crystal, space group, case, theory, remark, result
hafnium zirconium rhenium silicide HfZrRe2Si2, "Amm2, orthorhombic", -1.5% uniaxial strain along [100], PET-OMAD-S (machine-learned potential), -, strain energy 2.793 meV per atom; longitudinal stress in uniaxial tension (+) or compression (−) -3.821 GPa
InGaAsSb, "Pmm2, orthorhombic", "+1.5% biaxial strain in the (010) plane, other dimensions held", PET-OMat-S (machine-learned potential), -, strain energy 4.336 meV per atom; average in-plane stress (tensile positive) 1.514 GPa
Ti3C2Si, "P6_3/mmc, hexagonal", -0.8% biaxial strain in the (0001) plane, CHGNet 0.3.0 (machine-learned potential), -, strain energy 0.975 meV per atom; average in-plane stress (tensile positive) -1.696 GPa
SnSiO4, C2/m, +2% biaxial strain in the (100) plane, MACE-MPA-0 (machine-learned potential), -, strain energy 2.880 meV per atom; average in-plane stress (tensile positive) 1.099 GPa
GeSb2SeTe3, "R3m, rhombohedral", +1.2% uniaxial strain along [0001], PBEsol, -, strain energy 0.460 meV per atom; longitudinal stress in uniaxial tension (+) or compression (−) 0.496 GPa
SnSi4C5, "I-4m2, tetragonal", -0.75% biaxial strain in the (001) plane, PBE, -, strain energy 1.571 meV per atom; average in-plane stress (tensile positive) -2.870 GPa
Ta, Im-3m, +0.8% uniaxial strain along [110], EAM (force field), -, strain energy 0.711 meV per atom; longitudinal stress in uniaxial tension (+) or compression (−) 1.599 GPa
Cu2InAlO4, R-3m, "+3% uniaxial strain along [0001], other dimensions held", PBEsol, -, strain energy 13.05 meV per atom
indium aluminum phosphide InAlP2, "P-4m2, tetragonal", "+1.6% biaxial strain in the (001) plane, other dimensions held", GFN1-xTB (tight binding), -, strain energy 5.665 meV per atom; average in-plane stress (tensile positive) 2.299 GPa
tungsten sulfide WS3, "Imma, orthorhombic", -1% biaxial strain in the (010) plane, PET-OMat-S (machine-learned potential), -, strain energy 2.455 meV per atom; average in-plane stress (tensile positive) -2.002 GPa
titanium arsenide TiAs, "P6_3/mmc, hexagonal", "+2% biaxial strain in the (0001) plane, other dimensions held", PET-OMat-S (machine-learned potential), -, strain energy 10.51 meV per atom; average in-plane stress (tensile positive) 4.642 GPa
hcp Fe, "P6_3/mmc, hexagonal", "+3% uniaxial strain along [11-20], other dimensions held", PET-OMAD-S (machine-learned potential), -, strain energy 13.63 meV per atom; longitudinal stress in uniaxial tension (+) or compression (−) 14.08 GPa
L11 PtCu, "R-3m, rhombohedral", -0.5% biaxial strain in the (0001) plane, MEAM (force field), -, strain energy 0.713 meV per atom; average in-plane stress (tensile positive) -1.679 GPa
zirconium oxide ZrO2, "P4_2/nmc, tetragonal", +3.6% biaxial strain in the (001) plane, rigid-ion Morse (force field), doubtful, strain energy 61.56 meV per atom; average in-plane stress (tensile positive) 23.24 GPa
Sb2Te3, "R-3m, rhombohedral", -1.5% uniaxial strain along [11-20], PET-OMAD-S+D3(BJ) (machine-learned potential), -, strain energy 0.724 meV per atom; longitudinal stress in uniaxial tension (+) or compression (−) -0.516 GPa
lanthanum scandium tantalum oxide LaScTa2O8, "Cm, monoclinic", -1.5% biaxial strain in the (001) plane, PBEsol, -, strain energy 4.530 meV per atom; average in-plane stress (tensile positive) -3.663 GPa
zirconium titanium silicide ZrTi3Si4, "Pm, monoclinic", +3% biaxial strain in the (100) plane, PET-OMAD-S (machine-learned potential), -, strain energy 24.05 meV per atom; average in-plane stress (tensile positive) 8.005 GPa
barium lead titanium oxide Ba2PbTiO6, "Pmm2, orthorhombic", -3.6% uniaxial strain along [100], PBEsol, -, strain energy 10.97 meV per atom; longitudinal stress in uniaxial tension (+) or compression (−) -5.831 GPa
t-HfO2, -, "+3% biaxial strain in the (110) plane, other dimensions held", revPBE, -, strain energy 22.46 meV per atom; average in-plane stress (tensile positive) 9.825 GPa
cubic BaTiO3, Pm-3m, "+2% biaxial strain in the (001) plane, other dimensions held", PET-OMat-S (machine-learned potential), -, strain energy 11.55 meV per atom; average in-plane stress (tensile positive) 6.685 GPa
intermetallic Ta2Co, "I4/mcm, tetragonal", "+2% biaxial strain in the (001) plane, other dimensions held", EAM (force field), -, strain energy 15.82 meV per atom; average in-plane stress (tensile positive) 7.811 GPa
Si3Ge2Sn, "Imm2, orthorhombic", -1% biaxial strain in the (001) plane, GFN1-xTB (tight binding), -, strain energy 1.616 meV per atom; average in-plane stress (tensile positive) -1.085 GPa
FeCo2NiB2, Cm, +1.2% shear strain between [010] and [100], PET-OMat-S (machine-learned potential), -, strain energy 0.426 meV per atom; tangential stress 1.300 GPa
barium zirconium titanium oxide Ba2ZrTiO6, "P4/mmm, tetragonal", +1.5% biaxial strain in the (001) plane, PBEsol, -, strain energy 6.172 meV per atom; average in-plane stress (tensile positive) 4.911 GPa